gaseous MoF6, name: molybdenum hexafluoride
functional: binary-encounter-Bethe (BEB) theory on G0W0 levels//ωB97X-D3(BJ)
remark: not checked against measurements
total electron-impact ionization cross section Q$_{ion}$(20 eV): 1.15 Å²
total electron-impact ionization cross section Q$_{ion}$(30 eV): 4.44 Å²
total electron-impact ionization cross section Q$_{ion}$(50 eV): 8.10 Å²
total electron-impact ionization cross section Q$_{ion}$(70 eV): 9.78 Å²
total electron-impact ionization cross section Q$_{ion}$(100 eV): 10.7 Å²
total electron-impact ionization cross section Q$_{ion}$(200 eV): 10.0 Å²